First-principles data

HSE06-D3(BJ)//r2SCAN+rVV10 run on amorphous SiO2 with 4.1 OH per nm², reaction [C2H3O2]* + Hf(OiPr)4 → OiPr* + [C2H3O2]Hf(OiPr)3 (Hf(OiPr)4 = tetraisopropoxohafnium) at a full inhibitor layer of acetic acid (bound by AcOH + OH* → C2H3O2* + H2O; 3.4 per nm²), 1.45 nm² cell (remark: not checked against measurements; an unconfirmed saddle; one patch of a glass that a learned potential made; the slab has a lower form) finished: apparent barrier (transition state vs. separated reactants) = -0.61 eV, activation barrier relative to the adsorbed state = 0.83 eV